BN (F-43m), In on B's site, neutral, 1e20 defects/cm³
functional: PBEsol (partly with r²SCAN force constants) + T-matrix and Boltzmann transport
remark: the same calculation in r2SCAN missed its lab check; from a small supercell, whose images affect the defect strongly
average defect scattering rate of 3 THz phonons from mass contrast alone: 2.5 ns⁻¹
average defect scattering rate of 4 THz phonons from mass contrast alone: 13 ns⁻¹
average defect scattering rate of 6 THz phonons from mass contrast alone: 520 ns⁻¹
average defect scattering rate of 8 THz phonons from mass contrast alone: 270 ns⁻¹
average defect scattering rate of 12 THz phonons from mass contrast alone: 66 ns⁻¹
average defect scattering rate of 16 THz phonons from mass contrast alone: 61 ns⁻¹

cubic AlP, Ga_Al defect, defect conc. 1E20/cm³, charge 0
functional: r²SCAN + T-matrix and Boltzmann transport
remark: this method missed its lab check
average defect scattering rate of 1 THz phonons from mass contrast alone: 0.093 ns⁻¹
average defect scattering rate of 1.5 THz phonons from mass contrast alone: 0.59 ns⁻¹
average defect scattering rate of 2 THz phonons from mass contrast alone: 2.7 ns⁻¹
average defect scattering rate of 3 THz phonons from mass contrast alone: 55 ns⁻¹
average defect scattering rate of 4 THz phonons from mass contrast alone: 68 ns⁻¹
average defect scattering rate of 6 THz phonons from mass contrast alone: 37 ns⁻¹

zinc blende BAs, F_As defect, q = -1, S = 1/2, F relaxed off-site, no electron-phonon scattering, defect density 1e20 cm⁻³
functional: PBEsol (partly with r²SCAN force constants) + T-matrix and Boltzmann transport
remark: the same calculation in r2SCAN missed its lab check on dopants that give free carriers; leaves out scattering by the defect's spin or reorientation
average defect scattering rate of 1.5 THz phonons from mass contrast alone: 0.13 ns⁻¹
average defect scattering rate of 2 THz phonons from mass contrast alone: 0.40 ns⁻¹
average defect scattering rate of 3 THz phonons from mass contrast alone: 2.0 ns⁻¹
average defect scattering rate of 4 THz phonons from mass contrast alone: 7.8 ns⁻¹
average defect scattering rate of 6 THz phonons from mass contrast alone: 46 ns⁻¹
average defect scattering rate of 8 THz phonons from mass contrast alone: 51 ns⁻¹

zinc blende GaP (F-43m), B_P defect, 1×10²⁰ cm⁻³ of defects in the -2 charge state, neglecting phonon-carrier scattering
functional: HSE06 (partly with r²SCAN force constants) + T-matrix and Boltzmann transport
remark: the same calculation in r2SCAN missed its lab check on dopants that give free carriers
average defect scattering rate of 0.5 THz phonons from mass contrast alone: 0.00072 ns⁻¹
average defect scattering rate of 1 THz phonons from mass contrast alone: 0.012 ns⁻¹
average defect scattering rate of 1.5 THz phonons from mass contrast alone: 0.067 ns⁻¹
average defect scattering rate of 2 THz phonons from mass contrast alone: 0.25 ns⁻¹
average defect scattering rate of 3 THz phonons from mass contrast alone: 2.4 ns⁻¹

beta-Ga2O3 (C2/m), C on O's site, threefold (two tetrahedral Ga neighbors) O site, charge +4, C relaxed off the site, like an interstitial beside a vacancy, no free-carrier scattering, 1e20 defects/cm³
functional: PBEsol (partly with r²SCAN force constants) + T-matrix and Boltzmann transport
remark: the same calculation in r2SCAN missed its lab check on dopants that give free carriers; the longest shear waves are probably too slow; rough, as an atom is too loosely held to be harmonic
average defect scattering rate of 1 THz phonons from mass contrast alone: 0.00027 ns⁻¹

MgO (Fm-3m), Cd on Mg's site, neutral, 1e20 defects/cm³
functional: HSE06 (partly with r²SCAN force constants) + T-matrix and Boltzmann transport
remark: the same calculation in r2SCAN missed its lab check
average defect scattering rate of 2 THz phonons from mass contrast alone: 1.9 ns⁻¹
average defect scattering rate of 3 THz phonons from mass contrast alone: 23 ns⁻¹
average defect scattering rate of 4 THz phonons from mass contrast alone: 300 ns⁻¹
average defect scattering rate of 6 THz phonons from mass contrast alone: 75 ns⁻¹
average defect scattering rate of 8 THz phonons from mass contrast alone: 29 ns⁻¹
average defect scattering rate of 12 THz phonons from mass contrast alone: 21 ns⁻¹

ZB InAs, Sc_In defect, defect conc. 1E20/cm³, charge 0
functional: r²SCAN + T-matrix and Boltzmann transport
remark: this method missed its lab check; the host's gap nearly or wholly closes in this functional
average defect scattering rate of 0.5 THz phonons from mass contrast alone: 0.023 ns⁻¹
average defect scattering rate of 1 THz phonons from mass contrast alone: 0.51 ns⁻¹
average defect scattering rate of 1.5 THz phonons from mass contrast alone: 6.1 ns⁻¹
average defect scattering rate of 2 THz phonons from mass contrast alone: 27 ns⁻¹

ZnInGaO4 (R3m), Nb on In's site, ordered model, charge +2, no free-carrier scattering, 1e20 defects/cm³
functional: r²SCAN + T-matrix and Boltzmann transport
remark: this method missed its lab check on dopants that give free carriers; the change in the bonds probably reaches beyond the atoms calculated; the real, disordered material conducts heat much less well
average defect scattering rate of 0.5 THz phonons from mass contrast alone: 0.00056 ns⁻¹
average defect scattering rate of 1 THz phonons from mass contrast alone: 0.0086 ns⁻¹
average defect scattering rate of 1.5 THz phonons from mass contrast alone: 0.049 ns⁻¹
average defect scattering rate of 2 THz phonons from mass contrast alone: 0.14 ns⁻¹
average defect scattering rate of 3 THz phonons from mass contrast alone: 13 ns⁻¹
average defect scattering rate of 4 THz phonons from mass contrast alone: 3.6 ns⁻¹

B4 ZnO, Ti_Zn defect, 1×10²⁰ cm⁻³ of defects in the +2 charge state, neglecting phonon-carrier scattering
functional: r²SCAN + T-matrix and Boltzmann transport
remark: this method missed its lab check on dopants that give free carriers
average defect scattering rate of 1.5 THz phonons from mass contrast alone: 0.066 ns⁻¹
average defect scattering rate of 2 THz phonons from mass contrast alone: 0.22 ns⁻¹
average defect scattering rate of 3 THz phonons from mass contrast alone: 2.8 ns⁻¹
average defect scattering rate of 4 THz phonons from mass contrast alone: 6.2 ns⁻¹

B3 AlAs, Se_As defect, 1×10²⁰ cm⁻³ of defects in the +1 charge state, neglecting phonon-carrier scattering
functional: HSE06 (partly with r²SCAN force constants) + T-matrix and Boltzmann transport
remark: the same calculation in r2SCAN missed its lab check on dopants that give free carriers; the change in the bonds probably reaches beyond the atoms calculated
average defect scattering rate of 0.5 THz phonons from mass contrast alone: 4.6e-05 ns⁻¹
average defect scattering rate of 1 THz phonons from mass contrast alone: 0.00084 ns⁻¹
average defect scattering rate of 1.5 THz phonons from mass contrast alone: 0.0054 ns⁻¹
average defect scattering rate of 2 THz phonons from mass contrast alone: 0.026 ns⁻¹
average defect scattering rate of 3 THz phonons from mass contrast alone: 0.27 ns⁻¹
average defect scattering rate of 4 THz phonons from mass contrast alone: 0.26 ns⁻¹

C (Fd-3m), La on C's site, charge -1, no free-carrier scattering, 1e20 defects/cm³
functional: PBEsol (partly with r²SCAN force constants) + T-matrix and Boltzmann transport
remark: the same calculation in r2SCAN missed its lab check on dopants that give free carriers; from a small supercell, whose images affect the defect strongly
average defect scattering rate of 4 THz phonons from mass contrast alone: 11 ns⁻¹
average defect scattering rate of 6 THz phonons from mass contrast alone: 360 ns⁻¹
average defect scattering rate of 8 THz phonons from mass contrast alone: 510 ns⁻¹
average defect scattering rate of 12 THz phonons from mass contrast alone: 85 ns⁻¹
average defect scattering rate of 16 THz phonons from mass contrast alone: 57 ns⁻¹
average defect scattering rate of 24 THz phonons from mass contrast alone: 80 ns⁻¹

3C-SiC (F-43m), As_Si defect, 1×10²⁰ cm⁻³ of defects in the +1 charge state, neglecting phonon-carrier scattering
functional: PBEsol (partly with r²SCAN force constants) + T-matrix and Boltzmann transport
remark: the same calculation in r2SCAN missed its lab check on dopants that give free carriers
average defect scattering rate of 2 THz phonons from mass contrast alone: 0.24 ns⁻¹
average defect scattering rate of 3 THz phonons from mass contrast alone: 1.6 ns⁻¹
average defect scattering rate of 4 THz phonons from mass contrast alone: 8.2 ns⁻¹
average defect scattering rate of 6 THz phonons from mass contrast alone: 160 ns⁻¹
average defect scattering rate of 8 THz phonons from mass contrast alone: 93 ns⁻¹
average defect scattering rate of 12 THz phonons from mass contrast alone: 50 ns⁻¹

α-Al2O3 (R-3c), C on Al's site, neutral, 1 unpaired electron, C relaxed off the site, 1e20 defects/cm³
functional: r²SCAN + T-matrix and Boltzmann transport
remark: this method missed its lab check; leaves out scattering by the defect's spin or reorientation
average defect scattering rate of 2 THz phonons from mass contrast alone: 0.021 ns⁻¹
average defect scattering rate of 3 THz phonons from mass contrast alone: 0.11 ns⁻¹
average defect scattering rate of 4 THz phonons from mass contrast alone: 0.35 ns⁻¹
average defect scattering rate of 6 THz phonons from mass contrast alone: 2.1 ns⁻¹
average defect scattering rate of 8 THz phonons from mass contrast alone: 9.9 ns⁻¹
average defect scattering rate of 12 THz phonons from mass contrast alone: 17 ns⁻¹

monoclinic HfO2 (P2_1/c), Nb_Hf defect, 1×10²⁰ cm⁻³ of defects in the +1 charge state, neglecting phonon-carrier scattering
functional: r²SCAN + T-matrix and Boltzmann transport
remark: this method missed its lab check on dopants that give free carriers; the host's anharmonic force constants fit less well than usual
average defect scattering rate of 1.5 THz phonons from mass contrast alone: 0.26 ns⁻¹
average defect scattering rate of 2 THz phonons from mass contrast alone: 0.88 ns⁻¹
average defect scattering rate of 3 THz phonons from mass contrast alone: 6.1 ns⁻¹
average defect scattering rate of 4 THz phonons from mass contrast alone: 24 ns⁻¹
average defect scattering rate of 6 THz phonons from mass contrast alone: 38 ns⁻¹
average defect scattering rate of 8 THz phonons from mass contrast alone: 50 ns⁻¹

rutile GeO2 (P42/mnm), C on O's site, neutral, 1e20 defects/cm³
functional: PBEsol (partly with r²SCAN force constants) + T-matrix and Boltzmann transport
remark: the same calculation in r2SCAN missed its lab check; the change in the bonds probably reaches beyond the atoms calculated
average defect scattering rate of 1.5 THz phonons from mass contrast alone: 0.00056 ns⁻¹
average defect scattering rate of 2 THz phonons from mass contrast alone: 0.0017 ns⁻¹
average defect scattering rate of 3 THz phonons from mass contrast alone: 0.0076 ns⁻¹
average defect scattering rate of 4 THz phonons from mass contrast alone: 0.020 ns⁻¹
average defect scattering rate of 6 THz phonons from mass contrast alone: 0.28 ns⁻¹
average defect scattering rate of 8 THz phonons from mass contrast alone: 1.3 ns⁻¹

cassiterite (SnO2), P_O defect, q = +5, P relaxed off-site to a vacancy–interstitial-like geometry, no electron–phonon scattering, defect density 1e20 cm⁻³
functional: r²SCAN + T-matrix and Boltzmann transport
remark: this method missed its lab check on dopants that give free carriers; its structure depends on the supercell's size
average defect scattering rate of 1.5 THz phonons from mass contrast alone: 0.012 ns⁻¹
average defect scattering rate of 2 THz phonons from mass contrast alone: 0.037 ns⁻¹
average defect scattering rate of 3 THz phonons from mass contrast alone: 0.19 ns⁻¹
average defect scattering rate of 4 THz phonons from mass contrast alone: 1.7 ns⁻¹
average defect scattering rate of 6 THz phonons from mass contrast alone: 22 ns⁻¹
average defect scattering rate of 8 THz phonons from mass contrast alone: 9.8 ns⁻¹

zinc blende Ge0.5Si0.5, Ca_Ge defect, ordered approximant, charge state q = -2, with Ca off-centering, 1 x 10^20 defects per cm³, electron–phonon scattering not included
functional: r²SCAN + T-matrix and Boltzmann transport
remark: this method missed its lab check on dopants that give free carriers; the real, disordered material conducts heat much less well; rough, as an atom is too loosely held to be harmonic
average defect scattering rate of 0.5 THz phonons from mass contrast alone: 0.0019 ns⁻¹
average defect scattering rate of 1 THz phonons from mass contrast alone: 0.032 ns⁻¹
average defect scattering rate of 1.5 THz phonons from mass contrast alone: 0.17 ns⁻¹
average defect scattering rate of 2 THz phonons from mass contrast alone: 0.65 ns⁻¹
average defect scattering rate of 3 THz phonons from mass contrast alone: 7.0 ns⁻¹
average defect scattering rate of 4 THz phonons from mass contrast alone: 25 ns⁻¹

α-Ge, Ca_Ge defect, q = -2, Ca relaxed off-site to a vacancy–interstitial-like geometry, no electron–phonon scattering, defect density 1e20 cm⁻³
functional: PBEsol (partly with r²SCAN force constants) + T-matrix and Boltzmann transport
remark: the same calculation in r2SCAN missed its lab check on dopants that give free carriers; from a small supercell, whose images affect the defect strongly; the host's gap nearly or wholly closes in this functional; rough, as an atom is too loosely held to be harmonic; sensitive to a small gap between the defect's levels
average defect scattering rate of 0.5 THz phonons from mass contrast alone: 0.0028 ns⁻¹
average defect scattering rate of 1 THz phonons from mass contrast alone: 0.049 ns⁻¹
average defect scattering rate of 1.5 THz phonons from mass contrast alone: 0.37 ns⁻¹
average defect scattering rate of 2 THz phonons from mass contrast alone: 2.6 ns⁻¹
average defect scattering rate of 3 THz phonons from mass contrast alone: 9.8 ns⁻¹
average defect scattering rate of 4 THz phonons from mass contrast alone: 2.0 ns⁻¹

diamond cubic Si (Fd-3m), H on Si's site, charge +1, H relaxed off the site, like an interstitial beside a vacancy, no free-carrier scattering, 1e20 defects/cm³
functional: r²SCAN + T-matrix and Boltzmann transport
remark: this method missed its lab check on dopants that give free carriers; rough, as an atom is too loosely held to be harmonic
average defect scattering rate of 1 THz phonons from mass contrast alone: 0.023 ns⁻¹
average defect scattering rate of 1.5 THz phonons from mass contrast alone: 0.12 ns⁻¹
average defect scattering rate of 2 THz phonons from mass contrast alone: 0.38 ns⁻¹
average defect scattering rate of 3 THz phonons from mass contrast alone: 2.2 ns⁻¹
average defect scattering rate of 4 THz phonons from mass contrast alone: 11 ns⁻¹
average defect scattering rate of 6 THz phonons from mass contrast alone: 55 ns⁻¹

wurtzite AlN (P6_3mc), B_Al defect, defect conc. 1E20/cm³, charge 0
functional: HSE06 (partly with r²SCAN force constants) + T-matrix and Boltzmann transport
remark: the same calculation in r2SCAN missed its lab check
average defect scattering rate of 2 THz phonons from mass contrast alone: 0.040 ns⁻¹
average defect scattering rate of 3 THz phonons from mass contrast alone: 0.20 ns⁻¹
average defect scattering rate of 4 THz phonons from mass contrast alone: 0.60 ns⁻¹
average defect scattering rate of 6 THz phonons from mass contrast alone: 3.1 ns⁻¹
average defect scattering rate of 8 THz phonons from mass contrast alone: 18 ns⁻¹
average defect scattering rate of 12 THz phonons from mass contrast alone: 64 ns⁻¹

zinc blende InP (F-43m), Bi_P defect, defect conc. 1E20/cm³, charge 0
functional: PBEsol (partly with r²SCAN force constants) + T-matrix and Boltzmann transport
remark: the same calculation in r2SCAN missed its lab check
average defect scattering rate of 0.5 THz phonons from mass contrast alone: 0.16 ns⁻¹
average defect scattering rate of 1 THz phonons from mass contrast alone: 7.0 ns⁻¹
average defect scattering rate of 1.5 THz phonons from mass contrast alone: 68 ns⁻¹
average defect scattering rate of 2 THz phonons from mass contrast alone: 17 ns⁻¹
average defect scattering rate of 3 THz phonons from mass contrast alone: 5.6 ns⁻¹

bixbyite In2O3 (Ia-3), Sr_In defect, In(S6) site, q = -1, without phonon-carrier scattering, n_def = 1e20 cm⁻³
functional: PBEsol (partly with r²SCAN force constants) + T-matrix and Boltzmann transport
remark: the same calculation in r2SCAN missed its lab check on dopants that give free carriers
average defect scattering rate of 0.5 THz phonons from mass contrast alone: 0.00095 ns⁻¹
average defect scattering rate of 1 THz phonons from mass contrast alone: 0.015 ns⁻¹
average defect scattering rate of 1.5 THz phonons from mass contrast alone: 0.082 ns⁻¹
average defect scattering rate of 2 THz phonons from mass contrast alone: 0.31 ns⁻¹
average defect scattering rate of 3 THz phonons from mass contrast alone: 4.3 ns⁻¹
average defect scattering rate of 4 THz phonons from mass contrast alone: 6.1 ns⁻¹

wurtzite GaN (P6_3mc), Hg_Ga defect, 1×10²⁰ cm⁻³ of defects in the -1 charge state, neglecting phonon-carrier scattering
functional: HSE06 (partly with r²SCAN force constants) + T-matrix and Boltzmann transport
remark: the same calculation in r2SCAN missed its lab check on dopants that give free carriers; from a small supercell, whose images affect the defect strongly
average defect scattering rate of 1 THz phonons from mass contrast alone: 0.18 ns⁻¹
average defect scattering rate of 1.5 THz phonons from mass contrast alone: 1.1 ns⁻¹
average defect scattering rate of 2 THz phonons from mass contrast alone: 5.2 ns⁻¹
average defect scattering rate of 3 THz phonons from mass contrast alone: 110 ns⁻¹
average defect scattering rate of 4 THz phonons from mass contrast alone: 81 ns⁻¹
average defect scattering rate of 6 THz phonons from mass contrast alone: 35 ns⁻¹

zinc blende BP, N_P defect, defect conc. 1E20/cm³, charge 0
functional: PBEsol (partly with r²SCAN force constants) + T-matrix and Boltzmann transport
remark: the same calculation in r2SCAN missed its lab check
average defect scattering rate of 1.5 THz phonons from mass contrast alone: 0.011 ns⁻¹
average defect scattering rate of 2 THz phonons from mass contrast alone: 0.035 ns⁻¹
average defect scattering rate of 3 THz phonons from mass contrast alone: 0.18 ns⁻¹
average defect scattering rate of 4 THz phonons from mass contrast alone: 0.59 ns⁻¹
average defect scattering rate of 6 THz phonons from mass contrast alone: 3.8 ns⁻¹
average defect scattering rate of 8 THz phonons from mass contrast alone: 16 ns⁻¹

zinc-blende GaAs (F-43m), Bi on Ga's site, neutral, 1e20 defects/cm³
functional: PBEsol (partly with r²SCAN force constants) + T-matrix and Boltzmann transport
remark: the same calculation in r2SCAN missed its lab check; from a small supercell, whose images affect the defect strongly
average defect scattering rate of 0.5 THz phonons from mass contrast alone: 0.062 ns⁻¹
average defect scattering rate of 1 THz phonons from mass contrast alone: 2.1 ns⁻¹
average defect scattering rate of 1.5 THz phonons from mass contrast alone: 72 ns⁻¹
average defect scattering rate of 2 THz phonons from mass contrast alone: 39 ns⁻¹
average defect scattering rate of 3 THz phonons from mass contrast alone: 24 ns⁻¹
average defect scattering rate of 4 THz phonons from mass contrast alone: 16 ns⁻¹

β-Si3N4 (P63/m), Er on Si's site, charge -1, no free-carrier scattering, 1e20 defects/cm³
functional: HSE06 (partly with r²SCAN force constants) + T-matrix and Boltzmann transport
remark: the same calculation in r2SCAN missed its lab check on dopants that give free carriers; this method makes the pure crystal's conductivity far too high
average defect scattering rate of 2 THz phonons from mass contrast alone: 4.9 ns⁻¹
average defect scattering rate of 3 THz phonons from mass contrast alone: 61 ns⁻¹
average defect scattering rate of 4 THz phonons from mass contrast alone: 280 ns⁻¹
average defect scattering rate of 6 THz phonons from mass contrast alone: 160 ns⁻¹
average defect scattering rate of 8 THz phonons from mass contrast alone: 85 ns⁻¹
average defect scattering rate of 12 THz phonons from mass contrast alone: 70 ns⁻¹

wurtzite BeO, B_Be defect, 1×10²⁰ cm⁻³ defects in the -1 charge state, B displaced from the lattice site on relaxation, without phonon–carrier scattering
functional: PBEsol (partly with r²SCAN force constants) + T-matrix and Boltzmann transport
remark: the same calculation in r2SCAN missed its lab check on dopants that give free carriers
average defect scattering rate of 3 THz phonons from mass contrast alone: 0.0021 ns⁻¹
average defect scattering rate of 4 THz phonons from mass contrast alone: 0.0068 ns⁻¹
average defect scattering rate of 6 THz phonons from mass contrast alone: 0.038 ns⁻¹
average defect scattering rate of 8 THz phonons from mass contrast alone: 0.15 ns⁻¹
average defect scattering rate of 12 THz phonons from mass contrast alone: 1.0 ns⁻¹
average defect scattering rate of 16 THz phonons from mass contrast alone: 0.97 ns⁻¹